Crystal, Symmetry, Method, Remark, Result
ZnCdMgTe3, P3m1, PBE, -, elastic constant C13 23.20 GPa; elastic constant C33 65.06 GPa; elastic constant C44 12.80 GPa
ZrSiC2, P6_3mc, PBE, -, elastic constant C13 114.9 GPa; elastic constant C33 245.5 GPa; elastic constant C44 21.66 GPa
Li4SSe, R-3m, PBE+D4, -, elastic constant C13 17.60 GPa; elastic constant C33 79.31 GPa; elastic constant C44 30.64 GPa; Poisson's ratio (Hill average) 0.185; longitudinal speed of sound in a polycrystal 5.809 km/s; transverse speed of sound in a polycrystal 3.612 km/s
Zn3BeS3Se, R3m, PBEsol, -, elastic constant C13 46.77 GPa; elastic constant C33 155.7 GPa; elastic constant C44 31.39 GPa
Zn2SeTe, P3m1, LDA, -, elastic constant C13 35.03 GPa; elastic constant C33 121.1 GPa; elastic constant C44 22.59 GPa
LiO4I, I4_1/a, PBEsol+D3, doubtful: it relaxed to a cell whose proportions differ from the given one's by over 8%, elastic constant C13 26.81 GPa; elastic constant C33 56.91 GPa; elastic constant C44 6.66 GPa; Poisson's ratio (Hill average) 0.386
BiSbI6, R3, PBE+D3(BJ), -, elastic constant C13 8.14 GPa; elastic constant C33 22.66 GPa; elastic constant C44 7.92 GPa; Poisson's ratio (Hill average) 0.266
GaAlB4N6, P3m1, PBE, -, elastic constant C13 92.26 GPa; elastic constant C33 771.9 GPa; elastic constant C44 150.8 GPa; Poisson's ratio (Hill average) 0.217; Vickers hardness (empirical estimate) 28.57 GPa
Mg2CdZn2S5, R3m, PBEsol, -, elastic constant C13 43.76 GPa; elastic constant C33 114.3 GPa; elastic constant C44 18.43 GPa
Ca4PSbO, I4mm, PBEsol, -, elastic constant C13 27.98 GPa; elastic constant C33 93.59 GPa; elastic constant C44 34.53 GPa
HgCd4S5, I-4m2, PBE, -, elastic constant C13 46.87 GPa; elastic constant C33 65.42 GPa; elastic constant C44 25.12 GPa; Poisson's ratio (Hill average) 0.355; longitudinal speed of sound in a polycrystal 3.851 km/s; transverse speed of sound in a polycrystal 1.824 km/s
GaInSSe, R3m, PBE+D3(BJ), -, elastic constant C13 11.65 GPa; elastic constant C33 36.93 GPa; elastic constant C44 11.58 GPa; Poisson's ratio (Hill average) 0.243
AgMg, R-3m, PBEsol, -, elastic constant C13 39.96 GPa; elastic constant C33 142.1 GPa; elastic constant C44 24.84 GPa; Poisson's ratio (Hill average) 0.360; longitudinal speed of sound in a polycrystal 4.029 km/s; transverse speed of sound in a polycrystal 1.886 km/s
Ni2SeTe, P4mm, PBE+D3(BJ), -, elastic constant C13 30.85 GPa; elastic constant C33 78.85 GPa; elastic constant C44 28.87 GPa; Poisson's ratio (Hill average) 0.262
NbTaC2, P-6m2, PBEsol, -, elastic constant C13 142.8 GPa; elastic constant C33 760.0 GPa; elastic constant C44 66.73 GPa; Poisson's ratio (Hill average) 0.313; longitudinal speed of sound in a polycrystal 6.557 km/s; transverse speed of sound in a polycrystal 3.423 km/s
Mo2MnMgN4, P-3m1, PBEsol, -, elastic constant C13 121.7 GPa; elastic constant C33 600.8 GPa; elastic constant C44 155.8 GPa; largest spin moment on one atom 1.729 μB; Poisson's ratio (Hill average) 0.228
HfWC, P3m1, PBEsol, -, elastic constant C13 143.8 GPa; elastic constant C33 476.2 GPa; elastic constant C44 105.0 GPa
TaSiC2, P3m1, PBE, -, elastic constant C13 110.0 GPa; elastic constant C33 375.9 GPa; elastic constant C44 70.33 GPa
Au4Rb3Cs, P4/mmm, AM05, -, elastic constant C13 7.05 GPa; elastic constant C33 20.73 GPa; elastic constant C44 7.65 GPa; Poisson's ratio (Hill average) 0.238
SnAu2Sc2Ge, P-4m2, PBEsol, -, elastic constant C13 82.34 GPa; elastic constant C33 149.1 GPa; elastic constant C44 59.90 GPa; Poisson's ratio (Hill average) 0.303
InAuTe2, P3m1, PBEsol, -, elastic constant C13 29.07 GPa; elastic constant C33 76.69 GPa; elastic constant C44 8.08 GPa; Poisson's ratio (Hill average) 0.396; longitudinal speed of sound in a polycrystal 2.963 km/s; transverse speed of sound in a polycrystal 1.232 km/s
Bi5SbSe4Te5, P3m1, PBE+D3(BJ), -, elastic constant C13 26.69 GPa; elastic constant C33 48.46 GPa; elastic constant C44 32.96 GPa; Poisson's ratio (Hill average) 0.244
Mn2FeCo, P4mm, PBE, -, elastic constant C13 144.7 GPa; elastic constant C33 255.6 GPa; elastic constant C44 140.4 GPa; largest spin moment on one atom 2.588 μB; Poisson's ratio (Hill average) 0.269
Ru2HgSi, P4/mmm, PBE, -, elastic constant C13 140.5 GPa; elastic constant C33 259.5 GPa; elastic constant C44 95.75 GPa; Poisson's ratio (Hill average) 0.311; longitudinal speed of sound in a polycrystal 5.036 km/s; transverse speed of sound in a polycrystal 2.638 km/s
HgCd5S2Se4, P3m1, PBE, -, elastic constant C13 32.44 GPa; elastic constant C33 77.66 GPa; elastic constant C44 12.79 GPa
AlGa4P4As, R3m, PBEsol, -, elastic constant C13 39.75 GPa; elastic constant C33 166.6 GPa; elastic constant C44 43.58 GPa; Poisson's ratio (Hill average) 0.249; Vickers hardness (empirical estimate) 7.485 GPa; longitudinal speed of sound in a polycrystal 6.046 km/s
LaBiO2I2, P4mm, r2SCAN+rVV10, -, elastic constant C13 17.10 GPa; elastic constant C33 28.01 GPa; elastic constant C44 9.02 GPa; Poisson's ratio (Hill average) 0.268
Al2Fe3Mo3C2, P-4m2, PBE, -, elastic constant C13 111.7 GPa; elastic constant C33 414.3 GPa; elastic constant C44 64.43 GPa; largest spin moment on one atom 1.717 μB; Poisson's ratio (Hill average) 0.302